{"compound": "Mo2 S8 Ta1 Ti1", "space_group": "Pmm2", "system": "S_Mo⁰ (site 1 of 2), 24-atom cell, from the pure elements", "method": "PBE+D3(BJ)", "E_form [eV]": 4.0}
{"compound": "Mo2 S3 Se1", "space_group": "C2/m", "system": "2D form, 2 layers", "method": "PBE+D3(BJ)", "⟨dNN⟩ [Å]": 2.420, "geometric thickness (center to center of the outermost atoms) [Å]": 9.472, "mean interlayer spacing ⟨d⟩ [Å]": 6.082}
{"compound": "Ga3PAsSb", "space_group": "Imm2", "system": "(010) surface, 8.1 Å film", "method": "DFT (PBEsol)", "calculated band gap [eV]": 0.6}
{"compound": "Hf2Ta3C5", "space_group": "Immm", "system": "(010) surface, 9.0 Å film", "method": "PET-OMat-S (machine-learned potential)", "surface formation energy [J/m2]": 1.3}